* cubic SrHg(110)/cubic Ca3PN(110) interface: r2SCAN+rVV10 (remark: this method failed a lab check: work of separation) work of separation 0.91 J/m²
* NbCr2 contact on Ga2AsP(110): r²SCAN interface energy 0.59 J/m²
* MgAg on ZnO(10-10): r2SCAN with HSE06 band edges (remark: this method failed its lab check) electron barrier -0.04 eV, hole barrier 2.54 eV
* orthorhombic SnS(100)/cubic SiGe(110) interface: r2SCAN+rVV10 work of separation 0.71 J/m², shortest distance across 2.16 Å, interface dipole -0.88 eV